Calculated properties

1. ZrNi2Si2 in I4/mmm, Ga(Si), doped with 5.56% gallium: r2SCAN density of states N(E) averaged over approximately EF ± 0.4 eV 0.584 states/eV per atom
2. RuPt2Al4 in R-3m, Ag substituting for Pt, 1 in 8: LDA (remark: doubtful) density of states N(E) averaged over approximately EF ± 0.4 eV 0.224 states/eV per atom